First-principles data

Q: What does hybrid DFT (HSE06) give for KAgVBr<sub>6</sub> (potassium silver vanadium bromide) (space group No. 5)?
A: The size of the largest magnetic moment inside any vanadium atomic sphere is 1.82 Bohr magnetons, the size of the largest magnetic moment inside any silver atomic sphere is 0.32 Bohr magnetons and the size of the largest magnetic moment inside any bromine atomic sphere is 0.15 Bohr magnetons.

Q: What does DFT (r2SCAN) give for the Sc-Pd-Ga compound Sc<sub>2</sub>PdGa (space group No. 123)?
A: The modulus of elasticity in shear is 43.9 GPa, the elastic modulus is 115 GPa, the Poisson's ratio σ is 0.31, the mass per unit volume is 6.04 g cm⁻³, the bulk modulus B is 101 GPa and the universal elastic anisotropy index is 0.61.

Task: estimate the DFT (r2SCAN) result for K<sub>3</sub>LiHg<sub>2</sub>F<sub>9</sub> (potassium lithium mercury fluoride) (space group No. 164).
Answer: DOS at the Fermi level 0.15 per eV per atom

Q: What does r²SCAN+rVV10 give for the Cs-Li-Sc-Bi compound Cs<sub>2</sub>LiScBi<sub>2</sub> (space group No. 72)?
A: The formation energy is -0.75 eV/atom.

Task: estimate the DFT (r2SCAN) result for Sr<sub>2</sub>HoOsO<sub>6</sub> (strontium holmium osmium oxide) (space group No. 12).
Answer: atomic volume 13.7 Å^3/atom

Q: What does DFT (r2SCAN) give for CrMnGaC (space group P63mc)?
A: The atomic volume is 11.6 Å^3/atom.

Q: What does hybrid DFT (HSE06) give for C<sub>13</sub>H<sub>16</sub>N<sub>2</sub>S (space group No. 2)?
A: The theoretical E<sub>g</sub> is 4.30 eV.

Q: What does DFT (r2SCAN) give for the Gd-Th-Mg compound Gd<sub>2</sub>ThMg (space group No. 123)?
A: The DOS at the Fermi level is 0.67 per eV per atom.

Task: estimate the DFT (r2SCAN) result for CaMgAmNbO<sub>6</sub> (space group No. 7).
Answer: Mg quadrupolar coupling constant C<sub>Q</sub> (absolute value) 1.74 MHz, frequency of the uppermost Mg NQR line 0.517 MHz, EFG V<sub>zz</sub> (Nb) 1.50 ×10²¹ V/m², asymmetry parameter η of the Nb EFG tensor 0.74, Nb quadrupolar coupling constant C<sub>Q</sub> (absolute value) 11.6 MHz and frequency of the uppermost Nb NQR line 1.85 MHz

Q: What does DFT (r2SCAN) give for NaCuTiSe3 (space group P21/m)?
A: The average net Bader charge per Na atom is 0.87 e, the average net Bader charge per Cu atom is 0.32 e, the average net Bader charge per Ti atom is 1.73 e and the average net Bader charge per Se atom is -0.97 e.

Task: estimate the r²SCAN+rVV10 result for TlSrInCl<sub>6</sub> (thallium strontium indium chloride) (space group No. 163).
Answer: nearest-neighbour In–Cl distance 2.53 Å, nearest-neighbour Sr–Cl distance 2.89 Å and nearest-neighbour Tl–Cl distance 3.15 Å

Q: What does r²SCAN shifted to the HSE06 gap give for YbReO3 (space group Pnma)?
A: The a-axis refractive index at 589 nm is 1.83, the b-axis refractive index at 589 nm is 1.59 and the n (E ∥ c, λ = 589 nm) is 1.46.

Q: What does r²SCAN+rVV10 shifted to the HSE06 gap give for C<sub>14</sub>H<sub>10</sub>CdN<sub>2</sub>O<sub>5</sub> (space group No. 13)?
A: The photon energy at which the direct absorption coefficient reaches 1 μm⁻¹ is 3.09 eV, the theoretical offset of the absorption onset above the band gap is 0.23 eV, the photon energy at which the direct absorption coefficient reaches 10 μm⁻¹ is 3.47 eV, the α at 589 nm (direct transitions only) is 0.00 per μm and the ideal solar cell efficiency for a 0.5 μm thick absorber with direct absorption only is 3.1 %.

Q: What does hybrid DFT (HSE06) give for Li<sub>3</sub>InH<sub>6</sub> (lithium indium hydride) (space group No. 14)?
A: The theoretical minimum vertical gap between the valence and conduction bands is 3.90 eV and the theoretical electronic band gap E<sub>g</sub> with SOC included is 3.66 eV.

Task: estimate the r²SCAN shifted to the HSE06 gap result for KTl<sub>2</sub>In<sub>3</sub>F<sub>12</sub> (potassium thallium indium fluoride) (space group No. 166).
Answer: ordinary refractive index at 589 nm 1.58 and n (E ∥ c, λ = 589 nm) 1.62

Q: What does r²SCAN+rVV10 give for C<sub>30</sub>H<sub>30</sub>CoF<sub>6</sub>N<sub>6</sub>O<sub>2</sub> (space group No. 2)?
A: The average net Bader charge per N atom is -1.31 e, the average net Bader charge per H atom is 0.06 e, the average net Bader charge per Co atom is 1.38 e, the average net Bader charge per C atom is 0.38 e, the average net Bader charge per O atom is -1.24 e and the average net Bader charge per F atom is -0.68 e.

Task: estimate the DFT (r2SCAN) result for GaRhTaO6 (space group P42nm).
Answer: EFG V<sub>zz</sub> (Ta) 11.8 ×10²¹ V/m², asymmetry parameter η of the Ta EFG tensor 0.34, Ta quadrupolar coupling constant C<sub>Q</sub> (absolute value) 904 MHz and frequency of the uppermost Ta NQR line 191 MHz

Q: What does r²SCAN+U+rVV10 give for Cr<sub>3</sub>H<sub>9</sub>S<sub>2</sub>O<sub>15</sub> (space group No. 1)?
A: The effective mass of holes in a direction inclined at 10° to [1−10] is 36 m_0 and the hole effective mass m<sub>h</sub>* at 15° from the (001) normal is 41 m_0.

Q: What does r²SCAN+rVV10 give for Rb2CuPuBr6 (space group C2/m)?
A: The formation energy is -1.64 eV/atom.

Task: estimate the DFT (r2SCAN) result for Ti4Cr2Al3C3 (space group C2/c).
Answer: C 2p PDOS per atom integrated over occupied states 3.3 and C 2p-band center vs. E<sub>F</sub> (occupied states) -4.00 eV

Q: What does r²SCAN + SOC give for TiRuF<sub>6</sub> (titanium ruthenium fluoride) (space group No. 148)?
A: The bandgap (r2SCAN, SOC included) is 0.77 eV.

Task: estimate the DFT (r2SCAN) result for LaHfNi10 (space group Pmmm).
Answer: atomic volume 13.2 Å^3/atom

Task: estimate the r²SCAN+rVV10 result for La<sub>4</sub>GeAs<sub>2</sub> (space group No. 122).
Answer: R(450 nm) 39 %, R(550 nm) 32 %, R(633 nm) 34 % and R(650 nm) 37 %

Q: What does r²SCAN+rVV10 shifted to the HSE06 gap give for ordered CdSe<sub>0.2</sub>S<sub>0.8</sub> (space group No. 160)?
A: The long-wavelength index of refraction is 2.34, the electronic dielectric constant is 5.49, the real part of the complex refractive index at 589 nm is 2.57, the static electronic birefringence is 0.000, the birefringence (λ = 589 nm) is 0.079 and the photon energy at which the direct absorption coefficient reaches 1 μm⁻¹ is 1.80 eV.